Simulation summary

B3LYP-D4/C-PCM gives the transition state in the aqueous cleavage of the Ge-H bond of GeH2(SiH3)-H (a cluster model of SiGe) by F⁻ with NH4⁺ (3 further explicit waters, etchant at 1 mol/L, its parts already together, direct path with no adduct; at this point: Ge-F forms, Ge-H breaks and H transfer) a Ge-H distance (bond to the leaving group) of 1.976 Å, a magnitude of the imaginary frequency of 607 cm-1, a Ge-F distance (forming bond) of 1.966 Å and an angle between the forming bond and the bond to the leaving group of 178 degrees. DD-PBE0 on HSE06 geometries predicts that a pair made of aluminum on the gallium site and titanium on the gallium site (Al_Ga–Ti_Ga) in monoclinic Ga2O3 (charge 0, spin 1/2, on the Ga site with 6 O at a mean 2.00 Å and the Ga site with 6 O at a mean 2.00 Å, about C1 symmetry, nucleus: Ga with 6 O at 1.93 to 2.08 Å, 3.08 Å from the atom with the most spin) has a quadrupole coupling eQVzz/h of ⁶⁹Ga of 7.67 MHz and a net spin on the atom (in its Voronoi cell) of 0.006 electrons. LAK on r2SCAN geometries gives a Zn atom (bonded to 4 O; to 6 O without the defect; 2.67 Å from the defect) at an O vacancy holding two H (charge +2; as one H on metal and a hydroxyl; the missing O was bonded to 2 Ga and 1 Zn; nearest metals Ga at 1.6 Å, Zn at 2.7 Å, Ga at 2.8 Å, Ga at 2.8 Å and Ga at 3.1 Å) in amorphous 1:2:1 indium-gallium-zinc oxide (remark: such values missed their lab check; a learned potential made the glass) a quadrupole coupling C_Q of ⁶⁷Zn of -15.0 MHz. DFT (r2SCAN) predicts that an additional atom of tantalum in WC (P-6m2) (occupying a W site after displacing its W atom) has a Bader charge of Ta of 1.76 e, a magnetic moment of Ta of 0 μB, a relaxation volume of 22.0 Å³, a shortest Ta-C distance of 2.21 Å and a shortest Ta-W distance of 2.83 Å. rev-vdW-DF2//r2SCAN+rVV10 predicts that the removal of one surface atom as IrF2(g) on initially bare Ir(100), after adsorbing 27.2 F per nm² (1.18 nm² cell) (remark: not checked against measurements; a rebuilt layer, which a real surface needn't reach; an upper bound) has a removal energy (at the easiest site found, with any ligands taken from the surface) of 2.96 eV. optB88-vdW//rev-vdW-DF2 predicts that the reaction Rh(EtCp)(cod)* → Rh(cod)* + (EtCp)* on Rh(111) precovered with 7.6 O per nm² (1.57 nm² cell, cod: 1,5-cyclooctadiene) (remark: the same calculation in rev-vdW-DF2 missed its lab check on clean surfaces' barriers; the layer has a lower arrangement that the search missed; the layer rearranges into a higher form than its reference, and a lower one may exist; the search may have missed a lower arrangement of the layer; any barrier to entering the layer is left out; the saddle is mainly another motion than the bond's breaking) has an energy of the transition state relative to the gas-phase reactant of -0.24 eV. HSE06 ΔSCF on r2SCAN+rVV10 geometries predicts that an N atom (bonded to H and 2 Si, and to Al of the surface; donating an H bond to N) of intact adsorbed SiMe3(NHSiMe3) on AlN(10-10) (clean surface) (at a coverage of 0.59/nm²) (remark: not checked against measurements; at best metastable, as a reacted form is lower) has a core-level N 1s binding-energy shift (relative to N bonded to H and 2 Si in gaseous SiMe3(NHSiMe3)) of 0.89 eV. r2SCAN+rVV10 predicts that the band of the Si-N stretch of NH2 bonded to Hf and Si (the lower in wavenumber of 2 such; one mode per cell) at the reacting site after the step N-H* + N-HfCl3* → (N)2HfCl2* + HCl (earlier: HfCl4 binds at N-H and loses Cl as HCl) on β-Si3N4(0001) with surface densities of 6.0 nm⁻² for NH2 and 6.0 nm⁻² for NH (computational cell 1.5 nm² in area) (remark: such values missed their lab check in r2SCAN+rVV10; the product may have lower forms; less sure, as it couples to atoms that were held) has a harmonic wavenumber of 755 cm-1 and a harmonic wavenumber with D in place of H of 752 cm-1.